Computed values

formula; system; theory; remark; result
elementary step SiBr3Cl* → SiBr3* + Cl* on the Si-terminated (210) surface of HfSi (cell with b < c < a); -; RPBE//rev-vdW-DF2; not checked against measurements; ΔE_rxn (species adsorbed separately) -2.07 eV
Fe_5 cluster on monolayer MoTe2; unreacted with the surface; rev-vdW-DF2; "the same calculation in r2SCAN+rVV10 missed its lab check; the flat form isn't level"; E(heaped or upright) − E(flat-lying) -0.43 eV